First-principles data

Compound; Space group; Case; Functional; Remark; Result
RuCoNiAl3; P4mm; -1% biaxial strain in the (110) plane; MACE-MPA-0 (machine-learned potential); -; "E_strain 2.986 meV atom⁻¹; average in-plane stress (tensile positive) -3.929 GPa"
germanium disulfide; I4̄2d, tetragonal; +2.4% biaxial strain in the (110) plane; MACE-MPA-0 (machine-learned potential); -; "E_strain 3.711 meV atom⁻¹; average in-plane stress (tensile positive) 0.985 GPa"
ZrSiC₂; P3m1, trigonal; +2.4% biaxial strain in the (0001) plane, other dimensions held; DFT (PBEsol); -; "E_strain 16.00 meV atom⁻¹; average in-plane stress (tensile positive) 7.993 GPa"
intermetallic Au₃InSnBi; R3, rhombohedral; +1.8% shear strain between [11-20] and [1-100]; PET-OMAD-S (machine-learned potential); -; "E_strain 0.221 meV atom⁻¹; shear component of the stress tensor 0.162 GPa"
zinc silicate-III; Pnma, orthorhombic; +3% shear strain between [001] and [010]; DFT (PBEsol); -; "E_strain 1.413 meV atom⁻¹; shear component of the stress tensor 1.214 GPa"
kawazulite (Bi₂Te₂Se); -; +3% uniaxial strain along [1-100], other dimensions held; optB86b-vdW; -; "E_strain 6.317 meV atom⁻¹; uniaxial stress σ (positive in tension) 2.040 GPa"
wurtzite InSb; P63mc; +3.6% shear strain between [1-100] and [0001]; rev-vdW-DF2; -; "E_strain 2.132 meV atom⁻¹; shear component of the stress tensor 0.520 GPa"
RbMg4P2As; P4/mmm; +2.4% uniaxial strain along [100]; PET-OMat-S+D3(BJ) (machine-learned potential); -; "E_strain 3.625 meV atom⁻¹; uniaxial stress σ (positive in tension) 2.006 GPa"
Cu3AgCl4; I-42m; -0.8% biaxial strain in the (001) plane; DFT (PBEsol); -; "E_strain 0.201 meV atom⁻¹; average in-plane stress (tensile positive) -0.201 GPa"
GeSi₂; P3̄m1, trigonal; -1.5% biaxial strain in the (0001) plane; DFT (PBEsol); -; "E_strain 6.296 meV atom⁻¹; average in-plane stress (tensile positive) -3.236 GPa"
In₂Al₂P₃Sb; R3m, rhombohedral; +2% biaxial strain in the (11-20) plane; DFT (PBEsol); -; "E_strain 8.097 meV atom⁻¹; average in-plane stress (tensile positive) 2.561 GPa"
ZrMoZn4; F-43m; +1% biaxial strain in the (111) plane; PET-OMat-S (machine-learned potential); -; "E_strain 2.240 meV atom⁻¹; average in-plane stress (tensile positive) 2.268 GPa"
Mg5SSe4; Immm; +3.6% uniaxial strain along [010]; DFT (PBEsol); -; "E_strain 7.932 meV atom⁻¹; uniaxial stress σ (positive in tension) 3.428 GPa"
GaBP2; P-4m2; -1.2% biaxial strain in the (110) plane; DFT-LDA; -; "E_strain 3.307 meV atom⁻¹; average in-plane stress (tensile positive) -2.952 GPa"
InSbSSe₂; P3m1, trigonal; +1.5% shear strain between [11-20] and [1-100]; DFT-LDA; -; "E_strain 0.484 meV atom⁻¹; shear component of the stress tensor 0.424 GPa"
Ruddlesden-Popper barium orthostannate; -; +3% uniaxial strain along [100]; PET-MAD-S 1.6 (machine-learned potential); -; "E_strain 6.918 meV atom⁻¹; uniaxial stress σ (positive in tension) 4.315 GPa"
Au2HgSiS3Te; Cm; +2.25% biaxial strain in the (001) plane, other dimensions held; B3PW91; -; "E_strain 3.042 meV atom⁻¹; average in-plane stress (tensile positive) 0.859 GPa"
KCuCl₂ (potassium copper chloride); I4̄2d, tetragonal; -1.5% biaxial strain in the (001) plane; CHGNet 0.3.0 (machine-learned potential); -; "E_strain 1.604 meV atom⁻¹; average in-plane stress (tensile positive) -0.640 GPa"
VPd2Au; P4/mmm; -1.5% uniaxial strain along [100]; HISS+SOC; doubtful; E_strain 1.591 meV atom⁻¹
BaScSiF; P4/nmm, tetragonal; -0.75% biaxial strain in the (100) plane; MACE-MPA-0 (machine-learned potential); -; "E_strain 0.673 meV atom⁻¹; average in-plane stress (tensile positive) -0.572 GPa"
AlBAs2; P-4m2; +0.75% biaxial strain in the (001) plane; DFT (PBEsol); -; "E_strain 1.070 meV atom⁻¹; average in-plane stress (tensile positive) 1.265 GPa"
anatase TiO2; I41/amd; +1.5% shear strain between [100] and [001]; DFT (PBEsol); -; "E_strain 0.372 meV atom⁻¹; shear component of the stress tensor 0.702 GPa"
calcium metaniobate; C2/m, monoclinic; -0.5% biaxial strain in the (001) plane; DFT (PBEsol); -; "E_strain 0.459 meV atom⁻¹; average in-plane stress (tensile positive) -1.073 GPa"
ScSnSbTe₄; R3m, rhombohedral; +1% uniaxial strain along [0001]; r2SCAN+rVV10; -; "E_strain 0.414 meV atom⁻¹; uniaxial stress σ (positive in tension) 0.414 GPa"
SrLi₂GeS₂Se₂; C2, monoclinic; +2% biaxial strain in the (001) plane, other dimensions held; DFT (PBEsol); -; "E_strain 5.336 meV atom⁻¹; average in-plane stress (tensile positive) 1.860 GPa"
chalcopyrite copper aluminum diselenide; -; +1% biaxial strain in the (100) plane; r2SCAN meta-GGA; -; "E_strain 1.172 meV atom⁻¹; average in-plane stress (tensile positive) 0.866 GPa"
BN; F-43m; +2.25% shear strain between [110] and [001]; DFT-LDA; -; "E_strain 4.320 meV atom⁻¹; shear component of the stress tensor 10.75 GPa"
InAuI₂ (indium gold iodide); C2/m, monoclinic; +1% uniaxial strain along [100], other dimensions held; MACE-MPA-0 (machine-learned potential); -; "E_strain 0.424 meV atom⁻¹; uniaxial stress σ (positive in tension) 0.319 GPa"
Li₄NCl; R3̄m, rhombohedral; -1% biaxial strain in the (0001) plane; PET-OMat-S (machine-learned potential); -; "E_strain 0.894 meV atom⁻¹; average in-plane stress (tensile positive) -1.157 GPa"
CuTlTe2; I-42d; -1% biaxial strain in the (001) plane; HSE06 hybrid DFT; -; "E_strain 1.084 meV atom⁻¹; average in-plane stress (tensile positive) -0.556 GPa"
intermetallic TiAu₄; I4/m, tetragonal; +2.4% biaxial strain in the (110) plane, other dimensions held; r2SCAN+D3(BJ)-ATM; -; "E_strain 20.45 meV atom⁻¹; average in-plane stress (tensile positive) 7.561 GPa"
magnesium orthosilicate; Fd3̄m, cubic; -3.6% biaxial strain in the (001) plane; optPBE-vdW; -; "E_strain 31.43 meV atom⁻¹; average in-plane stress (tensile positive) -15.21 GPa"